We ran r²SCAN on Sc₄PdNi₂Cu (R-3m, No. 166) (+1% isotropic strain within the (10-10) plane) and found that its average DOS within approximately ±0.2 eV of the Fermi level is 0.625 states/eV per atom, its energy relative to the unstrained structure is 1.890 meV/atom and its mean in-plane stress (negative in compression) is 1.756 GPa.
We ran optB88-vdW on MgCd₇SSe₇ (P3m1, No. 156) (remark: doubtful: it includes the strain energy of another functional's geometry) and found that its E_form is -0.70 eV atom⁻¹.
When hexagonal BaBr2 (P-62m) (+3% uniaxial strain along [1-100], other dimensions held) is calculated with PBE0, the theoretical bandgap energy is 5.63 eV.
We ran r²SCAN on TaNi2Cu (P4/mmm) and found that its theoretical bandgap energy is 0.00 eV.
We ran SevenNet-l3i5 (machine-learned potential) on LiCaAs (P4/nmm, No. 129) (remark: doubtful: it relaxed to a cell whose proportions differ from the given one's by over 8%) and found that its E_form is -0.72 eV atom⁻¹.
When Cd₃BeS₂Te₂ (P3m1, No. 156) (P = 6 GPa) is calculated with LAK, the theoretical bandgap energy is 0.81 eV.
We ran TM on Na₂RuBr₆ (R-3, No. 148) (remark: doubtful: it includes the strain energy of another functional's geometry) and found that its E_form is -1.03 eV atom⁻¹.
When GaAlPAs (R3m, No. 160) (in the InAlPAs lattice) is calculated with HSE06, the theoretical bandgap energy is 1.42 eV.
When NiCu (Pm-3m) is calculated with r²SCAN (remark: without LO-TO splitting), the highest-frequency Γ mode without LO–TO splitting is 273 cm⁻¹.
We ran r²SCAN on CdAs2O6 (P-31m) (on the lattice of MgAs2O6) and found that its mean nearest-neighbor separation is 1.848 Å and its Cd-site bond length averaged over the 6 nearest neighbours is 2.199 Å.
We ran LDA on PdIn2 (Fm-3m) and found that its theoretical bandgap energy is 0.00 eV.
We ran PET-OMat-S (machine-learned potential) on Sr₃V₂O₆ (I4/mmm, No. 139) (remark: without LO-TO splitting) and found that its highest-frequency Γ mode without LO–TO splitting is 597 cm⁻¹.
We ran PET-OMAD-S (machine-learned potential) on TiAl3-type Pd₃In (I4/mmm, No. 139) (+2% isotropic strain within the (110) plane) and found that its atomic volume is 15.9 Å^3/atom.
We ran r2SCANh on EuOH (R-3m) and found that its atomic volume is 13.5 Å^3/atom.
When TiNb₂RuN₄ (P-3m1, No. 164) is calculated with SevenNet-0 (machine-learned potential), the C44 is 81.94 GPa, the Poisson's ratio from the Hill-averaged bulk and shear moduli is 0.341, the polycrystalline longitudinal sound velocity is 7.147 km/s, the transverse acoustic velocity vT in polycrystalline form is 3.514 km/s and the elastic Debye temperature θD is 535.4 K.
When Y₂Mn₂CoNiGe₄ (C222, No. 21) is calculated with r²SCAN, the theoretical bandgap energy is 0.00 eV.
We ran LDA on Cs₂KIrH₆ (Fm-3m, No. 225) and found that its bulk elastic modulus is 29 GPa.
When LaNi₂Al₃ (P6/mmm, No. 191) is calculated with r²SCAN, the average DOS within approximately ±0.2 eV of the Fermi level is 0.636 states/eV per atom.
When ScNbAl₄ (F-43m, No. 216) is calculated with PBEsol, the bulk elastic modulus is 119 GPa.
We ran rVV10 on C2HgN2Te2 (P21/c) and found that its lowest optical-branch frequency at the BZ center (negative for an imaginary mode) is 23.53 cm⁻¹.
When AlGa₃S₄F₄ (P3m1, No. 156) is calculated with rVV10, the lowest optical-branch frequency at the BZ center (negative for an imaginary mode) is 69.65 cm⁻¹.
We ran PET-OMat-S+D3(BJ) (machine-learned potential) on Zn₃InAlS₆ (R3m, No. 160) and found that its E_form is -0.81 eV atom⁻¹.
When WNi₂Cu (P4/mmm, No. 123) is calculated with HSE06, the theoretical bandgap energy is 0.00 eV.
When AlGa2NAs2 (Imm2) (+1.5% uniaxial strain along [100]) is calculated with GAM (remark: without LO-TO splitting), the highest-frequency Γ mode without LO–TO splitting is 434 cm⁻¹.